Simulation summary

r²SCAN gives a Ga atom (bonded to 5 O at 1.88 to 2.02 Å) in amorphous InGaZnO4 of low density (5.53 g/cm³) (defect-free, quenched sample 8) (remark: such values missed their lab check; a learned potential made the glass) a NQCC C_Q for Ga-71 of -13.4 MHz and an electric field gradient asymmetry parameter of 0.83.